Relaxed structures from a DFT study of a regular Zn-O bond near the interface of amorphous Al2O3 on amorphous In3GaZn2O8

They can include metastable forms and reference structures, such as a clean host or a free molecule. Learned potentials proposed many of the starting structures, and made any amorphous part.

A reaction's end (Al52Ga10H2In30O158Zn20), relaxed in r2SCAN:
272
Lattice="11 0 0 0 11 0 0 0 26.1985" pbc="T T T"
O 7.533 9.422 0.235
In 8.791 3.233 0.258
O 0.305 10.015 0.304
O 5.6 7.069 0.58
Zn 3.515 0.389 0.743
In 2.577 3.806 0.651
Zn 6.826 0.143 0.839
O 9.277 5.091 0.998
Ga 5.799 5.159 1.046
In 3.519 7.428 1.089
O 5.908 3.165 1.184
O 1.352 7.712 1.185
In 9.36 9.061 1.173
O 3.888 5.221 1.434
In 0.095 6.028 1.507
O 3.28 9.692 1.709
Zn 0.089 2.366 1.786
O 3.259 2.039 1.92
O 9.184 2.173 1.961
Zn 1.35 9.655 2.022
O 1.061 3.996 2.28
O 5.834 0.08 2.488
O 9.43 7.404 2.458
O 0.893 0.728 2.665
Zn 8.442 5.593 2.667
O 8.831 10.453 2.655
In 5.326 2.105 2.826
O 6.521 5.604 2.787
O 3.955 7.282 3.156
Zn 4.172 5.19 3.428
Ga 2.366 1.528 3.512
In 4.311 9.47 3.543
Ga 10.309 0.079 3.554
Zn 8.83 2.744 3.704
O 0.588 6.513 3.667
O 0.21 9.398 3.668
O 7.126 1.933 4.015
O 9.463 4.52 4.069
O 4.705 3.517 4.243
Ga 10.178 7.703 4.175
O 6.161 8.905 4.23
In 7.264 10.682 4.219
O 3.599 0.382 4.293
Zn 2.348 7.13 4.3
In 0.673 4.443 4.352
In 6.45 6.876 4.592
O 10.056 1.468 4.69
O 2.685 5.299 4.837
O 1.777 2.582 4.906
O 8.545 7.134 5.094
O 2.971 8.727 5.232
Zn 1.185 9.463 5.393
O 8.836 10.139 5.648
In 6.308 2.867 5.688
O 6.866 4.979 5.715
O 6.343 0.459 6.05
O 10.86 8.082 5.952
Zn 4.316 0.473 6.081
In 8.972 5.001 6.112
In 3.165 3.884 6.194
O 5.186 6.935 6.296
O 0.128 4.829 6.352
In 9.166 1.014 6.541
Zn 1.174 1.589 6.537
O 4.508 2.351 6.642
O 8.15 2.938 6.786
In 8.889 8.4 6.919
O 1.214 10.648 6.87
Zn 0.413 6.557 7.103
In 3.901 8.247 7.147
Zn 5.88 5.484 7.346
O 10.636 1.919 7.594
O 2.121 2.857 7.742
O 9.388 6.417 7.713
O 4.292 10.287 7.652
O 1.81 7.757 7.901
O 4.186 4.717 8.088
O 7.178 8.731 8.076
In 6.43 10.744 8.053
Ga 0.945 9.468 8.227
O 8.354 0.542 8.442
In 3.99 2.552 8.719
O 10.191 9.149 8.812
O 5.947 1.718 8.931
In 7.786 2.77 8.887
O 6.84 4.818 8.946
In 0.39 3.035 9.116
Zn 8.64 5.598 9.298
O 4.377 8.028 9.285
O 9.454 3.852 9.74
Zn 2.299 7.493 9.841
O 1.799 9.665 9.864
In 3.932 10.116 9.879
O 3.237 1.092 10.018
In 6.571 8.183 10.008
In 4.834 5.205 10.063
In 9.277 0.082 10.218
O 6.05 10.235 10.244
O 1.828 3.743 10.42
Ga 10.174 8.048 10.36
O 10.837 1.384 10.457
O 8.52 7.197 10.458
Zn 1.475 0.448 10.682
O 4.631 3.253 10.734
O 0.549 6.907 10.656
Zn 5.957 1.637 10.93
O 7.954 1.677 10.913
O 3.212 6.292 11.083
O 6.031 6.466 11.198
O 9.859 9.513 11.54
Ga 3.004 2.739 11.573
In 9.273 2.94 11.869
In 1.434 5.304 11.884
O 3.734 9.527 12.005
Zn 7.897 6.356 12.172
O 2.104 1.288 12.341
In 4.496 7.472 12.305
O 10.838 4.036 12.495
O 6.268 8.587 12.637
O 5.284 1.241 12.687
O 7.997 4.516 12.658
Zn 5.522 10.357 12.74
O 2.887 4.057 12.869
O 10.017 1.403 13.323
Ga 9.922 8.957 13.313
O 8.706 7.551 13.526
Ga 0.839 1.449 13.621
In 2.448 9.471 13.622
O 0.621 8.364 13.729
O 3.393 7.535 13.997
O 0.944 5.644 14.101
Ga 5.882 2.039 14.2
O 5.671 3.889 14.248
Al 10.966 4.218 14.227
Al 7.503 4.191 14.313
Zn 3.839 4.48 14.37
O 7.69 2.4 14.498
In 7.135 8.536 14.558
O 6.34 10.472 14.647
O 1.29 10.932 14.559
O 0.922 2.86 14.788
O 9.386 9.918 14.826
Al 0.752 7.104 14.97
In 9.156 1.08 15.232
O 9.474 4.456 15.179
O 7.281 5.679 15.374
O 3.085 9.413 15.692
Al 3.643 7.662 15.834
O 5.23 1.578 15.927
O 4.035 5.783 15.879
O 10.213 7.262 15.883
O 5.621 7.69 15.906
Al 8.953 6.004 15.991
O 1.929 6.94 16.24
Al 1.825 10.531 16.238
Al 6.135 0.073 16.267
O 2.992 3.545 16.292
Al 9.757 8.967 16.319
Al 5.748 5.861 16.377
Al 1.232 2.65 16.559
O 8.073 8.44 16.615
O 10.389 2.058 16.745
Al 2.36 5.222 16.659
O 7.814 0.395 16.79
O 2.08 1.138 16.853
Al 4.519 2.878 16.947
O 0.287 9.741 16.906
O 0.627 4.364 17.03
O 5.705 4.196 17.221
Al 9.761 3.638 17.316
O 5.495 9.864 17.375
Al 6.517 8.287 17.467
O 8.877 5.222 17.589
O 8.018 2.918 17.779
O 3.87 7.782 17.835
O 6.582 6.427 17.953
Al 7.239 4.48 18.101
O 2.585 10.262 18.21
Al 7.883 1.266 18.323
Al 4.089 9.432 18.332
O 4.181 2.043 18.444
O 2.528 5.342 18.412
Al 0.824 9.655 18.638
Al 2.519 1.135 18.692
O 1.408 2.604 18.711
Al 2.695 7.002 18.892
Al 1.098 4.404 19.049
O 1.289 8.017 19.096
O 6.445 0.638 19.175
O 10.175 3.545 19.152
O 6.8 8.58 19.225
O 10.116 9.145 19.206
O 9.289 0.928 19.35
O 0.778 0.262 19.497
Al 10.852 1.894 19.459
O 0.054 5.772 19.58
Al 7.18 6.849 19.666
Al 5.033 1.567 19.949
O 7.463 4.764 19.857
Al 9.389 5.073 19.928
Al 10.632 7.501 19.858
O 8.899 6.854 19.976
O 4.512 9.414 20.125
Al 9.429 10.387 20.22
Al 6.346 10.026 20.28
O 3.319 0.913 20.399
O 3.45 6.822 20.475
O 1.903 4.292 20.801
O 5.894 2.862 20.928
O 5.917 6.427 20.859
O 7.936 10.248 21.065
O 0.41 1.972 21.204
Al 6.092 4.676 21.287
Al 4.801 7.803 21.265
Al 0.923 0.248 21.408
O 5.525 0.393 21.413
Al 2.964 5.509 21.544
O 2.039 9.853 21.488
Al 3.749 10.508 21.499
O 0.106 7.576 21.566
O 9.688 4.738 21.671
O 10.387 10.431 21.662
O 6.146 8.795 21.926
Al 1.383 3.135 22.03
O 4.346 4.575 22.177
Al 6.419 1.733 22.254
Al 0.134 5.871 22.303
Al 1.691 8.22 22.353
O 1.906 6.394 22.625
O 3.622 8.339 22.561
Al 7.547 9.504 22.616
O 8.13 2.126 22.746
O 7.131 4.768 22.789
Al 8.691 3.872 22.859
O 2.744 2.413 22.965
O 0.697 4.23 23.166
O 0.939 0.427 23.318
O 3.886 10.935 23.339
O 8.997 8.876 23.39
Al 10.501 10.002 23.352
Al 4.126 3.393 23.505
O 6.981 10.934 23.634
O 5.571 2.366 23.677
Al 2.512 0.878 23.888
O 10.284 6.188 23.854
O 0.761 8.826 23.878
O 5.032 6.436 24.015
Al 8.295 1.064 24.22
Al 6.545 5.677 24.234
Al 4.106 7.864 24.186
Al 9.278 7.462 24.438
Al 5.313 10.761 24.384
O 9.762 0.16 24.54
O 9.371 3.814 24.483
Al 10.918 4.701 24.661
H 1.816 3.097 24.825
O 7.585 7.051 24.783
O 5.33 9.051 24.83
H 1.261 2.784 25.228
O 4.013 3.415 25.284
O 2.786 7.977 25.337
Al 0.314 0.557 25.537
O 6.555 4.496 25.539
O 2.152 0.681 25.573
O 7.506 1.749 25.643
Al 5.748 2.68 25.616
Al 0.988 8.389 25.661
O 5.165 0.761 25.846
Al 6.535 8.138 25.784
O 10.207 7.808 25.875
O 0.997 5.064 25.992
O 10.831 2.125 26.09

A reaction's end (Al52Ga10H2In30O158Zn20), relaxed in r2SCAN:
272
Lattice="11 0 0 0 11 0 0 0 26.1985" pbc="T T T"
O 7.524 9.441 0.239
In 8.451 3.479 0.274
O 0.319 9.976 0.276
In 2.581 3.851 0.562
O 5.568 7.083 0.58
Zn 6.878 0.186 0.85
Zn 3.544 0.389 0.779
Ga 5.775 5.191 1.045
O 9.209 5.224 1.018
In 3.494 7.439 1.109
O 5.998 3.177 1.152
O 1.339 7.724 1.21
In 9.368 9.093 1.153
O 3.875 5.207 1.436
In 0.072 6.042 1.547
Zn 0.024 2.395 1.733
O 3.293 9.677 1.726
O 9.13 2.289 1.795
O 3.323 2.019 1.958
Zn 1.355 9.681 2
O 1.005 4 2.261
O 5.845 0.102 2.477
O 9.424 7.481 2.486
O 0.873 0.77 2.618
O 8.848 10.526 2.608
Zn 8.423 5.686 2.718
In 5.346 2.136 2.801
O 6.493 5.621 2.791
O 3.946 7.269 3.17
Zn 4.169 5.191 3.432
Ga 2.364 1.524 3.493
Ga 10.328 0.089 3.552
Zn 8.828 2.763 3.595
In 4.297 9.458 3.569
O 0.568 6.522 3.689
O 0.237 9.43 3.673
O 7.142 1.955 3.989
O 9.44 4.532 4.052
O 4.719 3.523 4.242
Ga 10.184 7.74 4.191
O 6.164 8.916 4.219
In 7.266 10.699 4.19
O 3.524 0.329 4.326
In 0.656 4.425 4.337
Zn 2.334 7.117 4.312
O 10.034 1.514 4.63
In 6.435 6.891 4.608
O 2.672 5.283 4.824
O 1.779 2.574 4.896
O 8.543 7.146 5.094
O 2.973 8.697 5.253
Zn 1.214 9.486 5.392
O 8.854 10.161 5.607
In 6.316 2.876 5.668
O 6.861 4.992 5.711
O 6.343 0.471 6.023
O 10.862 8.115 5.962
Zn 4.312 0.482 6.075
In 8.969 5.011 6.098
In 3.167 3.878 6.181
O 0.121 4.837 6.337
O 5.191 6.947 6.316
In 9.168 1.046 6.498
Zn 1.197 1.584 6.532
O 4.517 2.357 6.637
O 8.149 2.955 6.774
In 8.889 8.422 6.91
O 1.236 10.653 6.88
Zn 0.408 6.564 7.092
In 3.899 8.253 7.162
Zn 5.881 5.482 7.348
O 10.643 1.929 7.562
O 2.129 2.858 7.735
O 9.39 6.433 7.703
O 4.301 10.296 7.651
O 1.806 7.756 7.906
In 6.433 10.76 8.035
O 4.188 4.721 8.09
O 7.186 8.751 8.07
Ga 0.949 9.469 8.227
O 8.362 0.553 8.403
In 3.997 2.561 8.714
O 10.191 9.168 8.816
O 5.952 1.723 8.922
In 7.791 2.775 8.873
O 6.846 4.821 8.945
In 0.396 3.038 9.096
Zn 8.648 5.603 9.285
O 4.381 8.042 9.294
O 9.463 3.855 9.719
Zn 2.301 7.503 9.845
O 1.807 9.669 9.863
In 3.94 10.129 9.88
O 3.242 1.103 10.018
In 6.576 8.197 10.002
In 4.845 5.205 10.065
In 9.29 0.076 10.175
O 6.058 10.25 10.239
O 10.843 1.384 10.431
O 1.841 3.74 10.404
O 8.522 7.203 10.447
Ga 10.176 8.053 10.357
Zn 1.478 0.452 10.676
O 4.644 3.254 10.733
O 0.55 6.912 10.651
Zn 5.971 1.631 10.921
O 7.966 1.668 10.889
O 3.219 6.297 11.08
O 6.034 6.479 11.192
O 9.863 9.521 11.531
Ga 3.013 2.736 11.563
In 9.278 2.936 11.843
In 1.443 5.302 11.862
O 3.737 9.539 12.011
Zn 7.901 6.356 12.158
O 2.107 1.287 12.336
In 4.497 7.484 12.299
O 10.851 4.026 12.46
O 7.991 4.51 12.622
O 6.27 8.594 12.634
O 5.296 1.249 12.684
Zn 5.528 10.366 12.748
O 2.893 4.055 12.861
O 10.021 1.408 13.312
Ga 9.925 8.963 13.303
O 8.711 7.554 13.512
Ga 0.841 1.454 13.612
In 2.454 9.482 13.63
O 0.626 8.378 13.731
O 3.399 7.542 13.998
O 0.937 5.655 14.068
Ga 5.887 2.059 14.194
O 5.683 3.907 14.244
Al 10.965 4.225 14.187
Al 7.532 4.202 14.294
Zn 3.849 4.499 14.353
O 7.695 2.408 14.491
In 7.138 8.529 14.553
O 6.345 10.466 14.649
O 1.299 10.948 14.568
O 0.922 2.875 14.77
O 9.395 9.924 14.817
Al 0.755 7.104 14.957
O 9.459 4.481 15.097
In 9.155 1.083 15.217
O 7.285 5.693 15.359
O 3.072 9.408 15.707
Al 3.641 7.657 15.835
O 5.235 1.581 15.918
O 4.037 5.779 15.882
O 10.216 7.266 15.873
O 5.619 7.689 15.907
Al 8.966 5.994 15.965
O 1.925 6.922 16.234
Al 1.818 10.538 16.248
Al 6.141 0.075 16.265
O 2.99 3.541 16.294
Al 9.759 8.971 16.309
Al 5.757 5.858 16.366
Al 1.224 2.653 16.534
O 8.074 8.456 16.609
O 10.386 2.064 16.726
Al 2.363 5.213 16.67
O 7.823 0.4 16.784
O 2.066 1.148 16.87
Al 4.525 2.88 16.939
O 0.28 9.749 16.918
O 0.624 4.349 17.045
O 5.718 4.193 17.212
Al 9.772 3.619 17.361
O 5.492 9.864 17.37
Al 6.52 8.288 17.459
O 8.889 5.205 17.559
O 8.03 2.914 17.798
O 3.862 7.779 17.835
O 6.596 6.423 17.945
Al 7.251 4.482 18.092
O 2.579 10.273 18.219
Al 7.899 1.259 18.322
Al 4.081 9.432 18.322
O 4.191 2.047 18.439
O 2.526 5.334 18.427
Al 2.527 1.148 18.704
Al 0.822 9.663 18.652
O 1.412 2.6 18.763
Al 2.692 6.999 18.897
Al 1.102 4.395 19.076
O 1.291 8.021 19.1
O 6.456 0.629 19.155
O 10.179 3.537 19.184
O 6.802 8.575 19.216
O 10.119 9.143 19.221
O 9.299 0.933 19.366
O 0.775 0.254 19.545
Al 10.868 1.892 19.517
O 0.054 5.769 19.585
Al 7.186 6.847 19.66
Al 5.055 1.568 19.937
O 7.477 4.771 19.851
Al 10.637 7.499 19.863
Al 9.393 5.069 19.954
O 8.905 6.851 19.987
O 4.505 9.41 20.116
Al 9.44 10.389 20.229
Al 6.348 10.02 20.261
O 3.341 0.924 20.398
O 3.441 6.815 20.481
O 5.935 2.853 20.912
O 1.871 4.295 20.852
O 5.92 6.425 20.851
O 7.939 10.234 21.057
O 0.42 1.965 21.267
Al 6.108 4.671 21.278
Al 4.793 7.794 21.261
O 5.55 0.385 21.387
Al 0.92 0.245 21.464
O 2.05 9.871 21.531
Al 3.766 10.521 21.486
Al 2.966 5.504 21.556
O 0.123 7.575 21.569
O 9.704 4.715 21.685
O 10.385 10.431 21.688
O 6.128 8.793 21.914
Al 1.376 3.141 22.105
O 4.365 4.564 22.139
Al 6.458 1.711 22.231
Al 0.138 5.861 22.313
Al 1.705 8.211 22.366
O 1.903 6.377 22.646
O 3.616 8.312 22.569
Al 7.522 9.495 22.603
O 8.164 2.117 22.752
O 7.139 4.763 22.797
Al 8.706 3.866 22.891
O 2.751 2.438 23.029
O 0.677 4.218 23.243
O 8.957 8.812 23.347
Al 10.427 9.889 23.335
O 3.921 10.938 23.307
O 0.952 0.44 23.407
Al 4.175 3.406 23.491
O 5.59 2.322 23.637
O 6.994 10.921 23.627
O 10.22 6.19 23.819
Al 2.574 0.883 23.903
O 0.747 8.807 23.881
O 5.021 6.416 24.009
Al 8.319 1.05 24.228
Al 6.545 5.693 24.227
Al 4.099 7.846 24.197
Al 5.325 10.762 24.378
O 9.745 0.072 24.522
O 9.353 3.81 24.541
Al 9.234 7.446 24.45
Al 10.868 4.76 24.693
O 7.547 7.078 24.791
O 5.313 9.053 24.831
O 4.202 3.553 25.238
O 2.772 7.94 25.34
Al 0.414 0.393 25.36
H 1.88 2.892 25.497
O 2.235 0.534 25.558
O 7.502 1.745 25.621
Al 5.741 2.627 25.582
O 6.673 4.558 25.573
H 0.76 2.505 25.731
Al 0.977 8.334 25.669
O 5.165 0.775 25.833
Al 6.516 8.162 25.804
O 10.178 7.813 25.862
O 10.935 1.98 25.987
O 0.912 5.209 25.993
